A sheet of BiNbS2Se2 (+3% biaxial strain in its plane) was studied in GGA-PBEsol (remark: doubtful), where its ionization potential equals 5.72 eV.
A sheet of HfS2 was studied in RPBE+SOC, where its ionization potential equals 6.19 eV.
Within PW91, a 2D sheet of ordered MoSe0.5S1.5 (under an in-plane biaxial strain of -0.8%) is found to have an ionization potential of 5.80 eV.
Within GGA-PBE, a 2D sheet of PtS2 (under an in-plane biaxial strain of +4.8%) is found to have an ionization potential of 6.22 eV.
Within LDA, a 2D sheet of W2MoS4Se2 (remark: doubtful) is found to have an ionization potential of 6.06 eV.
A 2D sheet of Sb3InSe2Te4 (+1.5% in-plane uniaxial strain perpendicular to the shortest lattice vector, other dimensions fixed) was studied in HSE06@PBE (remark: doubtful), where its ionization potential equals 5.20 eV.
A 2D sheet of ordered W0.5Mo0.5O3 (under an in-plane biaxial strain of +1.5%) was studied in LAK (remark: doubtful), where its ionization potential equals 8.09 eV.
A 2D sheet of Sb2Te3 was studied in GGA-PBE, where its ionization potential equals 5.01 eV.
Within r²SCAN, a sheet of Al4TeSeS2 (remark: doubtful) is found to have an ionization potential of 5.59 eV.
Within GGA-PBEsol, a 2D sheet of ordered HfSe1.5S0.5 is found to have an ionization potential of 5.57 eV.
Within rSCAN, a 2D sheet of ordered SnS1.5Se0.5 (under an in-plane biaxial strain of +1%) (remark: doubtful) is found to have an ionization potential of 6.68 eV.
Within PBEsol+D3, a 2D sheet of CdCl2 is found to have an ionization potential of 7.92 eV.
Within GGA-PBE, a 2D sheet of BiInSe2Te (under an in-plane biaxial strain of +0.5%) (remark: doubtful) is found to have an ionization potential of 5.50 eV.
Within LDA, a 2D sheet of TiSn2S6 (under an in-plane biaxial strain of -0.75%) is found to have an ionization potential of 6.41 eV.
Within GGA-PBEsol, a 2D sheet of ordered MoSe1.5S0.5 (remark: doubtful) is found to have an ionization potential of 5.65 eV.
A 2D sheet of GaS (+1.6% in-plane uniaxial strain perpendicular to the shortest lattice vector, other dimensions fixed) was studied in GGA-PBE, where its ionization potential equals 6.18 eV.
Within GGA-PBE, a 2D sheet of Sn2NBr (+0.8% in-plane uniaxial strain perpendicular to the shortest lattice vector) is found to have an ionization potential of 5.43 eV.
Within PBE+D3, a sheet of As4S3Se3 (-1% biaxial strain in its plane) (remark: doubtful) is found to have an ionization potential of 5.12 eV.
A sheet of GeSe was studied in HSE06@PBE, where its ionization potential equals 4.39 eV.
A 2D sheet of Zr2SnPtSe8 (uniaxial strain of +1.6% parallel to the shortest primitive vector) was studied in LDA, where its ionization potential equals 5.66 eV.
A 2D sheet of SnZrTiS6 was studied in PBE+rVV10L, where its ionization potential equals 6.41 eV.
A sheet of WMoS2Se2 was studied in r²SCAN, where its ionization potential equals 5.71 eV.
A sheet of LiO4Br (on the lattice of LiO4I) was studied in GGA-PBEsol, where its ionization potential equals 8.23 eV.
A sheet of WMoTe4 was studied in r²SCAN, where its ionization potential equals 4.95 eV.
Within r²SCAN, a sheet of CuF2 (+1.2% biaxial strain in its plane) is found to have an ionization potential of 8.02 eV.
A 2D sheet of SnBiSbTe4 (under an in-plane biaxial strain of -3%) was studied in PW91, where its ionization potential equals 4.77 eV.
Within rev-vdW-DF2, a 2D sheet of ordered W0.5Mo0.5STe (under an in-plane biaxial strain of +4.8%) is found to have an ionization potential of 5.12 eV.
Within HSE06@PBE, a sheet of Sb2SeTe2 (+1% uniaxial strain along a shortest lattice vector, other dimensions held) (remark: doubtful) is found to have an ionization potential of 5.57 eV.
A 2D sheet of Y2Se3 was studied in HSE06@PBE, where its ionization potential equals 7.21 eV.
A 2D sheet of GeSb2Te4 (under an in-plane biaxial strain of +1%) was studied in rSCAN (remark: doubtful), where its ionization potential equals 4.79 eV.
Within r²SCAN, a 2D sheet of HfSn3S8 is found to have an ionization potential of 6.96 eV.
A 2D sheet of HgSnBr6 was studied in r²SCAN, where its ionization potential equals 7.43 eV.